| Crystal | Symmetry | System | Method | Remark | Atomic spin population (Voronoi partitioning) [electrons] |
|---|---|---|---|---|---|
| 4H-SiC | - | P-on-C substitution complexed with a Cl-on-C substitution (P_C–Cl_C), 4H polytype, charge -1, spin 1/2, on the hexagonal site of C and the quasi-cubic site of C, about C1 symmetry, nucleus: Si with 3 C at 1.83 to 1.84 Å and 1 Cl at 2.38 Å, with the most spin | r2SCAN on HSE06 geometries | probably depends on the cell's size | 0.270 |
| monoclinic HfO2 | P21/c, #14 | Rh-on-Hf substitution (Rh_Hf), charge +2, spin 3/2, about C1 symmetry, nucleus: Rh with 6 O at 1.85 to 2.13 Å, part of the defect and with the most spin | DD-PBE0 on HSE06 geometries | a lower, rearranged state exists | 1.130 |